| compound | functional | lowest optical phonon at the zone centre (negative if imaginary) [cm⁻¹] |
|---|---|---|
| L12 PtNi3 | PET-OMat-S (machine-learned potential) | 152.7 |